Simulation summary

r²SCAN+rVV10 predicts that the rhombohedral Re2B3 (10-11) surface in R-3m, rhombohedral has a surface energy of 3.12 J/m2.
r²SCAN+rVV10 predicts that the triclinic TlCu3In6SiTe13 (001) surface in P1, triclinic (remark: may be polar) has a surface energy of 0.44 J/m2.
r²SCAN+U predicts that the rhombohedral SrBiFeTiO6 (02-21) surface in R3, rhombohedral has a surface energy of 1.01 J/m2.
r2SCAN predicts that the rhombohedral Co3RhSn3Ge3Te6 (11-20) surface in R3, rhombohedral (no spin) (remark: may be polar) has a surface energy of 0.88 J/m2.
r2SCAN predicts that ScWC2 in P63/mmc has a density of 9.48 g/cm³, a cohesive energy of 7.26 eV/atom and a states at Fermi level of 0.74 per eV per atom.
r2SCAN gives the monoclinic Nb5TcNi2B6 (10-1) surface in Cm, monoclinic (no spin) a surface energy of 3.54 J/m2.
r2SCAN predicts that tetragonal CrFeAl4 in P4/mmm, tetragonal has a bulk modulus of 127 GPa.
PBEsol predicts that the cubic Nb3W (110) surface in Fm-3m, cubic has a surface energy of 2.60 J/m2.
the Boltzmann equation for a metal (on r²SCAN's electron-phonon coupling, with PBEsol's spin-orbit correction) predicts that monoclinic Sc4Te4Se in C2/m, monoclinic has a mean free path of electrons at 300 K in r2SCAN, with any correction for spin-orbit coupling of 4.3 nm, a phonon-limited resistivity at 300 K in r2SCAN, with any correction for spin-orbit coupling of 67.32 μΩ cm, a resistivity at 300 K of a square wire 8 nm wide in r2SCAN, with any correction for spin-orbit coupling of 75.9 μΩ cm, a Drude lifetime of the electrons at 300 K in r2SCAN, with any correction for spin-orbit coupling of 9.6 fs, a ratio of the highest to the lowest resistivity by direction in r2SCAN, with any correction for spin-orbit coupling of 1.96 and a phonon-limited resistivity at 300 K along the best direction in r2SCAN, with any correction for spin-orbit coupling of 54.66 μΩ cm.
r2SCAN gives the tetragonal SrPt2Ge2 (103) surface in I4/mmm, tetragonal a surface energy of 0.70 J/m2.
r2SCAN predicts that rhombohedral PbSnTe2 in R3m, rhombohedral has a volume of 33.9 Å³/atom.
vdW-DF3-opt2 gives orthorhombic K4Pd2TeSe2S in Pmm2, orthorhombic an energy of formation of -0.90 eV/atom.
PBEsol, with the gap widened to HSE06's gives trigonal In2GaAlSe4 in P3m1, trigonal (carriers: electrons) an electronic permittivity with the gap widened to HSE06's of 6.2 and a static permittivity with the gap widened to HSE06's of 8.5.
r2SCAN predicts that tetragonal BeAl2CSe2 in I-4m2, tetragonal has a net moment of 0.00 μB/atom.
HSE06 predicts that monoclinic Ag2Ga2TeS3 in C2, monoclinic has a calculated least direct gap of 1.90 eV, a density of 5.04 g/cm³ and an energy above competing phases of 26 meV/atom.
MPB, on r²SCAN with the gap of HSE06 predicts that orthorhombic IrBeB3 in Pmn2_1, orthorhombic has a least pitch of two waveguides at 1550 nm of 968 nm.
r2SCAN predicts that the cubic Ba2ScIrO6 (111) surface in Fm-3m, cubic has a work function of 2.04 eV.
HSE06 predicts that La3Be2P4N11 in P4bm has a calculated least direct gap of 3.93 eV.
r2SCAN gives orthorhombic Ti2NiAl4Si in Pmmm, orthorhombic (spin-orbit: if heavy) a resistivity at 300 K of a square wire 8 nm wide in r2SCAN, with any correction for spin-orbit coupling of 21.5 μΩ cm.
r2SCAN predicts that the orthorhombic CrPd (011) surface in Cmcm, orthorhombic has a work function of 4.31 eV.
r²SCAN+rVV10 gives rhombohedral YGaTe2 in R-3m, rhombohedral a net moment of 0.00 μB/atom.
isotropic Eliashberg theory in r²SCAN predicts that Ti3NbW2C6 in C2/m has a superconducting temperature by isotropic Eliashberg theory in r2SCAN of 11.6 K.
r²SCAN+rVV10 predicts that the (21-32) surface of Pb4Bi3 in P63/m has a work function of 3.95 eV.
LDA predicts that the tetragonal PrRu4B4 (210) surface in P4_2/n, tetragonal has a surface energy of 2.60 J/m2.